DFT results

According to r2SCAN, an As dangling bond (backed by two Ga and one In) with O in place of the As near the interface of Al2O3 on In0.5Ga0.5As(110) (0.6 Å into the In0.5Ga0.5As from interface 1, the upper (110) face of In0.5Ga0.5As against Al2O3) (remark: one site in one model; shallow levels aren't counted) has a stable charge across the gap of In0.5Ga0.5As of 0.00 e.